Simulation summary

Q: What does r2SCAN+rVV10 give for a gain peak (mostly the O-H stretch of hydrogen-bonded OH bonded to Si) in the infrared difference spectrum (after less before, reacting groups only, field normal to the surface, 20 cm-1 line width) of the step O-HfCl3* + iPrOH → O-HfCl2(OiPr)* + HCl (earlier: HfCl4 binds at O-H and loses Cl as HCl) on α-cristobalite SiO2(101) with 4.9 single silanols per nm² (1.6 nm² cell) (remark: not checked against measurements; the product may have lower forms)?
A: The infrared intensity gained (per cell, as that of one line of the same height) is 130 km/mol.